## wurtzite GaN (P63mc), Hg on Ga's site, charge 0, spin 1/2, about Cs symmetry, nucleus: Ga with 4 N at 1.93 to 1.94 Å, 1.94 Å from the atom with the most spin, mean of 2 alike
HSE06 results
remark: the isotropic part lacks core polarization
principal ⁶⁹Ga hyperfine value (smallest in size): -86.2 MHz
principal ⁶⁹Ga hyperfine value (middle in size): -88.3 MHz
principal ⁶⁹Ga hyperfine value (largest in size): -89.4 MHz